rocksalt magnesium selenide (Fm3̄m), Ta substitutional on Mg, 1 of 27 replaced
functional: DFT-HSE06
calculated maximum bandgap in the neighbourhood of the Fermi energy: 1.701 eV
calculated energy gap between occupied and unoccupied states: 0.674 eV
net spin magnetization integrated over the cell: 3 Bohr magnetons
maximum spin magnetic moment on a single atom: 1.862 Bohr magnetons
measured: undoped MgSe (zincblende, F-43m): band gap = 4.0 eV

monoclinic Au₇Ag₃ (C2/m)
functional: DFT-r2SCAN
density of states within about 0.4 eV of the Fermi energy: 0.251 states/eV per atom

tetragonal Mg₂InBi (P4/mmm), Sb substitutional on Bi, 1 of 8 replaced
functional: DFT-HSE06
density of states within about 0.4 eV of the Fermi energy: 0.335 states/eV per atom

tetragonal Fe₄Co₃PtNi₂(110) surface (P4mm), film thickness 8.0 Å
functional: SOGGA
workfunction: 5.0 eV

rhombohedral ZnIn₂S₄ (zinc indium sulfide) (R3m), two-dimensional crystal, 1-layer slab
functional: HSE06+D3(BJ)
remark: doubtful
E_vac − E_CBM: 3.9 eV

rhombohedral ZrHgS₂(112̄0) surface (R3̄m), film thickness 5.4 Å
functional: DFT-HSE06
ionization potential: 5.3 eV

clinopyroxene CaFeGe₂O₆(001) surface, film thickness 5.2 Å
functional: DFT-HSE06
magnetization M: 0.4 μ_B/atom

monoclinic CaBi₂O₄(001) surface (C2/m), film thickness 18.3 Å
functional: HSE03
ionization potential: 6.1 eV